Neutral arsenic on the bismuth site (3-fold site) in Bi4As2S3 in P-3m1 (36-atom cell, from the pure elements) was studied in SevenNet-l3i5+D3(BJ) (machine-learned potential) (remark: doubtful), where its formation energy equals 0.71 eV.
Within HISS, the (001) surface of GaAl4N5 (gallium aluminum nitride) in Immm (21.7 Å film) is found to have an ionization energy of 5.61 eV.
La3PdGe3 (lanthanum palladium germanide) in Imm2 was studied in DFT-PBEsol, where its elastic Debye temperature equals 220.5 K.
The neutral nitrogen interstitial in Mn-Ir-Co compound MnIr2Co in P4/mmm (32-atom cell) was studied in HSE03, where its net spin moment of the cell equals 43.64 μB and its largest spin moment on one atom equals 3.828 μB.
Within PET-OMAD-S (machine-learned potential), NbMo5 in C2/m is found to have a lowest optical phonon at the zone centre (negative if imaginary) of 165.0 cm⁻¹.
Within DFT-PBEsol, the (100) surface of La6ZnIn5 in Cmmm (8.2 Å film) is found to have a mean distance to the nearest neighbour of 3.251 Å, a distance between the film's outermost nuclei of 5.879 Å and a shortest distance between two atoms of 3.129 Å.
The (11-20) surface of Co-Pd-Ni compound Co6PdNi in P3m1 (3.8 Å film) was studied in DFT-r2SCAN, where its computed band gap equals 0.00 eV.
Within DFT-r2SCAN, a rhodium-on-iridium substitution (next to 6 Gd and 3 In) in Gd-Ir-In compound GdIrIn in P31m (1 in 9) is found to have a density of states within about 0.4 eV of the Fermi level of 0.622 states/eV per atom, a spin polarisation near the Fermi level of 8.51 %, a net spin moment of the cell of 64.98 μB and a largest spin moment on one atom of 7.133 μB.
Within DFT-r2SCAN, SrLiAgAlSe4 in C2 (remark: doubtful: it includes the strain energy of another functional's geometry) is found to have an energy of mixing from SrAg2AlSe4 and SrLi2AlSe4 in the I222 structure of -21.27 meV/atom.
A nitrogen-on-oxygen substitution (site 1 of 2) in Pb2SeO4F2 in C2/c (1 in 16) was studied in DFT-HSE06, where its computed widest gap near the Fermi level equals 2.479 eV, its computed gap between filled and empty levels equals 2.479 eV, its net spin moment of the cell equals 1 μB and its largest spin moment on one atom equals 0.662 μB.
TlCrO2Cl2 in Pmm2 was studied in r2SCAN+rVV10, where its lattice constant a equals 3.392 Å, its lattice constant b equals 3.951 Å, its lattice constant c equals 8.124 Å, its density equals 5.479 g/cm³, its mean distance to the nearest neighbour equals 2.197 Å and its mean spacing of the layers equals 8.124 Å.
Neutral tantalum on the hafnium site (site 2 of 3) in Hf5Ta2C7 (hafnium tantalum carbide) in P-1 (28-atom cell, from the pure elements) was studied in DFT-PBEsol, where its formation energy equals 0.64 eV.
Within DFT-r2SCAN, a neutral In-on-Bi antisite in Ag4InBi in F-43m (24-atom cell) is found to have a mean outward shift of the defect site's first shell of neighbours of -0.020 Å and a largest shift of a host atom of 0.024 Å.
Within DFT-PBEsol, a (110)-oriented slab of Hf3Nb2C3N2 (about 9 Å thick (on the ordered crystal's own axes)) is found to have a work function of 3.11 eV.
Within DFT-HSE06, Be2Zn3Se5 in R3m is found to have a volume of 20.7 Å³ per atom.
A thallium-on-indium substitution (site 1 of 2) in YSc2In3Se6 (yttrium scandium indium selenide) in C2/m (1 in 9) was studied in DFT-HSE06, where its computed widest gap near the Fermi level equals 0.825 eV and its computed gap between filled and empty levels equals 0.825 eV.